(10-10)-oriented RuMoP surface [No. 189], slab thickness = 5.2 Å by GGA-PBE → electronic density of states near the Fermi level (within about 0.2 eV) 1.259 states/eV per atom
(010)-oriented PtIrSi2 surface [No. 11], slab thickness = 5.4 Å by GGA-PBE → electronic density of states near the Fermi level (within about 0.2 eV) 0.437 states/eV per atom
(100)-oriented SnCuAg2 surface [No. 31], slab thickness = 6.9 Å by GGA-PBEsol → electronic density of states near the Fermi level (within about 0.2 eV) 0.323 states/eV per atom
Rh2EuAs2 [No. 139] by GGA-PBEsol → electronic density of states near the Fermi level (within about 0.2 eV) 0.910 states/eV per atom, DOS spin polarization near E_F 22.92 %, maximum spin magnetic moment on a single atom 6.504 Bohr magnetons